formula & case & functional & remark & Hf 4f7/2 binding energy (referenced to the vacuum level of the adsorbate-free surface, calibrated to one measured line) [eV] \\
\hline
hydroxyl-covered monoclinic HfO$_{2}$($\bar{1}$11) with OH densities of 2.3 nm⁻² (terminal) and 2.3 nm⁻² (bridging) & surface Hf atom (bonded to 7 O; 1.5 Å below the adsorbate-free surface's top heavy atom) beside intact adsorbed Ti(OMe)4, areal coverage of 0.76 per square nanometer & r²SCAN ΔSCF on r²SCAN+rVV10 geometries & its lab check passed, but had no case like this; its calibration, in a metal, may not carry over; a bond of the surface opens; less sure for a transition metal in a compound & 21.19 \\